DFT results

Task: estimate the HSE06-D3(BJ)//r2SCAN+rVV10 result for the etch step (*O)Si(OH)3 + HF(g) → *OH + SiF(OH)3(g) (HF breaking the last Si-O back bond; once the site has reacted with 2 H2O) on α-cristobalite SiO2(101) with 4.9 single silanols per nm² (1.63 nm² cell) (remark: r2SCAN+rVV10 missed its lab check on barriers).
Answer: activation barrier relative to the adsorbed reactants 1.61 eV, transition state energy E_TS referenced to the free reactants 0.90 eV and reverse activation energy relative to the adsorbed products 1.70 eV

Q: What does DFT-HSE06 give for a palladium interstitial defect in hafnium oxide (space group Pca2₁) (in the lowest form on its migration path) (remark: a rival form or path lies close; not checked against measurements)?
A: The minimum principal component of the elastic dipole tensor, charge state +2, Fermi level at the valence band maximum (positive for expansion) is 18.7 eV, the elastic dipole tensor, middle principal component, q = +2, E_F at VBM, positive if the defect expands the lattice is 20.8 eV and the elastic dipole tensor, max. principal value (q = +2, E_F at VBM, > 0 for expansion) is 37.1 eV.

Task: estimate the r2SCAN on PBEsol geometries result for phosphorus atoms randomly occupying silicon lattice sites in titanium disilicide (space group Fddd) (11.9 per 100 lattice sites, or 18% of the Si sites).
Answer: density of states at the Fermi level 0.22 states/(eV atom)

Q: What does DFT-r2SCAN give for a hydrogen–oxygen defect pair (Hᵢ–Oᵢ) in IGZO (space group P2/m) (with its cations ordered, net spin 1 μB at charge +2 and 0 μB at charge +1, in a metastable form at charge +1) (remark: the pair isn't bound at some charges; one charge would lose its carrier to a band; such values missed their lab check)?
A: The lattice relaxation energy in charge state +1, starting from the relaxed structure of charge state +2 is 1.20 eV.

Task: estimate the rev-vdW-DF2 result for Rh(CH₂CHCH₂)(CO)₂* → Rh(CO)₂* + CH₂CHCH₂* on Rh(111) (remark: this method missed its lab check; DFT didn't follow the whole path).
Answer: forward barrier E_a,fwd, referenced to the adsorbed reactant 0.53 eV and E_TS − E(gas-phase reactant) -2.73 eV

Q: What does PBEsol + defect scattering theory give for rhodium aluminide (space group Pm-3m) (remark: not checked against measurements; may not be converged with the cell's size)?
A: The residual resistivity per at.% excess Rh in the dilute limit, with Al vacancies as the compensating defect is 9.30 μΩ·cm and the residual resistivity per at.% excess Al in the dilute limit, with Rh vacancies as the compensating defect is 10.2 μΩ·cm.

Task: estimate the HSE06 on r2SCAN geometries result for interstitial Ti at the Lomer edge dislocation in Si (space group Fd-3m) (Burgers vector 1/2⟨110⟩, line along ⟨110⟩, glide plane (001), core structure: 5/7 ring, one defect per 15.4 Å of line) (remark: the same calculation in r2SCAN missed its lab check; the clean core has a lower form, which was corrected for; the crystal between the cell's cores is strongly sheared).
Answer: E_b to the dislocation (q = +1, E_b > 0 attractive) 0.23 eV and E_b to the dislocation (q = 0, E_b > 0 attractive) 0.70 eV

Q: What does r2SCAN+rVV10 on rescaled r2SCAN geometries give for interstitial F in Ru (space group P63/mmc) (most stable site, F next to 4 Ru, F taken from HF with release of H2) (remark: not checked against measurements)?
A: The solution energy E_sol excluding zero-point energy is 5.96 eV and the solution energy including r2SCAN zero-point energy is 5.94 eV.

Q: What does r2SCAN+rVV10//rev-vdW-DF2 give for MoCl₂ adsorbed on Mo(110) with an Cl precoverage of 7.1 nm⁻² (1.12 nm² cell) (remark: the same calculation in rev-vdW-DF2 missed its lab check on clean surfaces; the layer rearranges into a higher form than its reference, and a lower one may exist)?
A: The formation energy relative to Mo(s), HCl(g) and H₂(g) is -1.27 eV and the shift in adsorption energy vs. the clean surface (positive if weaker) is 1.82 eV.